DFT results

| Crystal | Space group | System | Theory | Surface energy per unit area [J m-2] |
|---|---|---|---|---|
| (001) yavapaiite-type BaGe(PO4)2 surface | C2/m | a half-occupied layer of Ba termination above O | r2SCAN | 0.88 |
| Li2CuO2 | C2/m | (20-1) surface, ending in Li over O | r2SCAN | 0.59 |
| Mo2N | Pmmn | (011) surface, ending in Mo over MoN | r2SCAN | 3.28 |
| (10-10) Ta2GaC MAX phase surface | P63/mmc | a half-occupied layer of C termination above Ta2Ga | r2SCAN | 2.63 |